Simulation summary

At the PET-OMat-S+D3(BJ) (machine-learned potential) level, InAl2GaTeSe3 (space group Cm) shows a VRH shear modulus G of 14.12 GPa, a Young's modulus (Voigt–Reuss–Hill average) of 35.88 GPa, a highest Γ-point phonon frequency of the simulation cell of 362.1 1/cm, an alloy formation enthalpy from the Cm parent compounds InGa<sub>3</sub>TeSe<sub>3</sub> and InAl<sub>3</sub>TeSe<sub>3</sub> of -14.27 meV per atom and a VRH Poisson's ratio of 0.270.